[DFT-HSE06] Ga1 Pt2 Sc3 [P4/mmm, no. 123]: density of electronic states g(E) within roughly 0.2 eV on either side of the Fermi level = 0.343 states/eV per atom, VRH shear modulus G = 52.85 GPa, polycrystalline Young's modulus (Hill) = 138.6 GPa, C11 = 173.3 GPa, C12 = 129.1 GPa, C13 = 76.90 GPa
[LAK] Al1 In3 N3 Sb1 [P3m1, no. 156], cell parameters taken from In3AlN3As: density of electronic states g(E) within roughly 0.2 eV on either side of the Fermi level = 0.111 states/eV per atom
[DFT-HSE06] Al2 Hf1 Mn3 [P4/mmm, no. 123]: density of electronic states g(E) within roughly 0.2 eV on either side of the Fermi level = 0.398 states/eV per atom, electron spin polarization in an energy window around E_F = -37.47 %, largest on-site spin moment = 4.139 μB
[r2SCAN-L] In1 Ti3 [Pm-3m, no. 221]: density of electronic states g(E) within roughly 0.2 eV on either side of the Fermi level = 1.094 states/eV per atom
[TM] Br3 I1 O2 Ru2 [P1, no. 1], cell parameters taken from Nb2O2IBr3: density of electronic states g(E) within roughly 0.2 eV on either side of the Fermi level = 0.500 states/eV per atom
[HISS] Ag2 Sc1 Zn1 [Fm-3m, no. 225]: density of electronic states g(E) within roughly 0.2 eV on either side of the Fermi level = 0.463 states/eV per atom, mean magnitude of the group velocity on the Fermi surface = 6.876 10⁵ m/s, VRH shear modulus G = 26.34 GPa, polycrystalline Young's modulus (Hill) = 72.05 GPa, C11 = 105.0 GPa, C12 = 83.92 GPa
[WC] Ti3Co2Cu [P-3m1]: density of electronic states g(E) within roughly 0.2 eV on either side of the Fermi level = 1.041 states/eV per atom, electron spin polarization in an energy window around E_F = 25.14 %, largest on-site spin moment = 0.656 μB
[DFT-r2SCAN] Au1 Lu1 Pt1 Rh1 [Pmmm, no. 47]: density of electronic states g(E) within roughly 0.2 eV on either side of the Fermi level = 0.706 states/eV per atom, mean magnitude of the group velocity on the Fermi surface = 3.703 10⁵ m/s